Simulation summary

With DFT-r2SCAN, we obtain for Pt$_2$Rh$_2$TiScMg$_2$ in P-42m (remark: doubtful: the cell and its end members may not have kept one structure) an E$_{mix}$ (ref. MgScRhPt and MgTiRhPt, both P-42m) of 12.07 meV/atom.
With DFT-HSE06, we obtain for Pt$_4$Rh$_4$TiSc$_3$Mg$_4$ in P-42m (remark: doubtful: the cell and its end members may not have kept one structure) an E$_{mix}$ (ref. MgScRhPt and MgTiRhPt, both P-42m) of -3.772 meV/atom.